First-principles data

1. bare NiAl(110), surface Ni atom (bonded to 6 Al and 4 Ni, and to In of the adsorbate; 0.2 Å below the adsorbate-free surface's top heavy atom) beside intact adsorbed InCl3, coverage 1.08 per nm²: PBEsol ΔSCF on r²SCAN+rVV10 geometries (remark: its lab check passed, but had no case like this) Fermi-referenced Ni 2p3/2 XPS binding energy calibrated to a single measured peak 853.01 eV, ΔE_B(Ni 2p3/2) relative to the substrate line 0.14 eV
2. bare NiSi(010), in the setting Pnma, whose b is the shortest axis, surface Ni atom (bonded to 4 Si, and to C of the adsorbate; level with the adsorbate-free surface's top heavy atom) beside reacted acetic acid (split into C2H3O (on Ni and Si) and OH (on Si)), coverage 0.89 per nm²: PBEsol ΔSCF on r²SCAN+rVV10 geometries (remark: its lab check passed, but had no case like this; the thin slab distorts; the surface is metastable, as it has a lower form; its calibration, in a metal, may not carry over; other products may be lower) Fermi-referenced Ni 2p3/2 XPS binding energy calibrated to a single measured peak 852.91 eV